Calculated properties

Q: What does DD-RSH-CAM with spin-orbit coupling give for Cd$_3$I$_5$ (space group P$\bar{3}$m1, No. 164)?
A: The computed DD-RSH-CAM E$_g$(min. direct) − E$_g$(fundamental) is 0.25 eV.

Task: estimate the DFT-HSE06 result for Y$_2$CoMnO$_6$ (space group P2$_1$/c, No. 14).
Answer: ΔH$_f$ -2.7 eV per atom